First-principles data

Calculations on hexagonal ZnS (P6_422) with DFT-PBEsol yield an energy relative to the zinc blende structure of 163.5 meV/atom.
Calculations on wurtzite InAs with DFT (LDA) (remark: doubtful: it includes the strain energy of another functional's geometry) yield an energy relative to the zinc blende structure of 9.53 meV/atom.
With PET-OMat-S (machine-learned potential), we obtain for rocksalt AlP (Fm-3m) an energy relative to the zinc blende structure of 284.3 meV/atom.
With SCAN, we obtain for 2H-SiC (P6_3mc) an energy relative to the zinc blende structure of 4.83 meV/atom.
With DFT-PBE, we obtain for AlN (P-6m2) an energy relative to the zinc blende structure of 801.8 meV/atom.
Calculations on hexagonal CdS (P-6m2) with MACE-MPA-0 (machine-learned potential) (remark: doubtful: it includes the strain energy of another functional's geometry) yield an energy relative to the zinc blende structure of 278.5 meV/atom.
With SCAN, we obtain for wurtzite GaSb (remark: doubtful: it includes the strain energy of another functional's geometry) an energy relative to the zinc blende structure of 11.67 meV/atom.
Calculations on hexagonal AlSb (P6_3/mmc) with WC (remark: doubtful: it includes the strain energy of another functional's geometry) yield an energy relative to the zinc blende structure of 132.6 meV/atom.
Calculations on wurtzite ZnTe with PET-MAD-S 1.6 (machine-learned potential) yield an energy relative to the zinc blende structure of 7.00 meV/atom.
Calculations on WZ GaAs with DFT (LDA) (remark: doubtful: it includes the strain energy of another functional's geometry) yield an energy relative to the zinc blende structure of 12.73 meV/atom.
With DFT-PBE, we obtain for cubic CdSe (Fm-3m) (remark: doubtful: it includes the strain energy of another functional's geometry) an energy relative to the zinc blende structure of 144.8 meV/atom.
With revPBE, we obtain for hexagonal ZnO (P6_3/mmc) (remark: doubtful: it includes the strain energy of another functional's geometry) an energy relative to the zinc blende structure of 205.7 meV/atom.